Computed values

C_Si near the 4H-SiC(11-20)/SiO2 interface, 0.9 Å from interface 1, 4H-SiC side
functional: HSE06
remark: one site in one model; this method missed its lab check
E(0/-1) − EV in terms of the 4H-SiC valence band edge: 3.10 eV